{"compound": "RbCl2F8", "space_group": "C2/m", "method": "DFT-r2SCAN", "average partial charge on rubidium by Bader partitioning [e]": 0.95, "average partial charge on chlorine by Bader partitioning [e]": 1.43, "average partial charge on fluorine by Bader partitioning [e]": -0.48}
{"compound": "trigonal Zn2SrTl3F9", "space_group": "P-3m1", "method": "DFT-r2SCAN", "average partial charge on thallium by Bader partitioning [e]": 0.87, "average partial charge on strontium by Bader partitioning [e]": 1.70, "average partial charge on zinc by Bader partitioning [e]": 1.51, "average partial charge on fluorine by Bader partitioning [e]": -0.82}
{"compound": "monoclinic CrMn2Tl3S6", "space_group": "C2/m", "method": "DFT-r2SCAN", "average partial charge on thallium by Bader partitioning [e]": 0.57, "average partial charge on manganese by Bader partitioning [e]": 1.34, "average partial charge on chromium by Bader partitioning [e]": 1.41, "average partial charge on sulfur by Bader partitioning [e]": -0.97}
{"compound": "cubic Al7Sr8", "space_group": "P213", "method": "DFT-r2SCAN", "average partial charge on strontium by Bader partitioning [e]": 1.23, "average partial charge on aluminum by Bader partitioning [e]": -1.40}
{"compound": "monoclinic Ti4GeSi3", "space_group": "P21/m", "method": "DFT-r2SCAN", "average partial charge on titanium by Bader partitioning [e]": 1.26, "average partial charge on germanium by Bader partitioning [e]": -1.29, "average partial charge on silicon by Bader partitioning [e]": -1.24}
{"compound": "orthorhombic Sn2RhBa", "space_group": "Cmcm", "method": "DFT-r2SCAN", "average partial charge on barium by Bader partitioning [e]": 1.23, "average partial charge on rhodium by Bader partitioning [e]": -1.02, "average partial charge on tin by Bader partitioning [e]": -0.10}
{"compound": "orthorhombic AlCa4Si3", "space_group": "Pmm2", "method": "DFT-r2SCAN", "average partial charge on calcium by Bader partitioning [e]": 1.34, "average partial charge on aluminum by Bader partitioning [e]": -0.27, "average partial charge on silicon by Bader partitioning [e]": -1.70}
{"compound": "triclinic Ti2Cr2LaCa3O12", "space_group": "P1", "method": "r2SCAN+U", "average partial charge on calcium by Bader partitioning [e]": 1.61, "average partial charge on lanthanum by Bader partitioning [e]": 2.14, "average partial charge on chromium by Bader partitioning [e]": 1.99, "average partial charge on titanium by Bader partitioning [e]": 2.36, "average partial charge on oxygen by Bader partitioning [e]": -1.30}